the gas-phase reaction SiH3I → SiH3 + I by CCSD(T)//PBE0-D3(BJ) => bond dissociation enthalpy, ΔH_298 303.2 kJ/mol
gas-phase reaction ZrCl2(OiPr)2 → ZrCl(OiPr)2 + Cl by ωB97M-V//PBE0-D3(BJ) in PySCF (remark: not checked against measurements) => bond dissociation enthalpy, ΔH_298 498.6 kJ/mol